DFT results

When Bi5S7 (C2/m, #12) is calculated with r²SCAN+rVV10, the polarised reflectance contrast ΔR at 633 nm is 6 points, the average interband ε2 from 800 to 2500 nm is 8.7, the volume-normalized absorption cross-section of a small spherical particle in water, averaged over λ = 700–1350 nm is 5.0 μm² per μm³ and the volume-normalized absorption cross-section of a small spherical particle in water, averaged over λ = 400–700 nm is 5.2 μm² per μm³.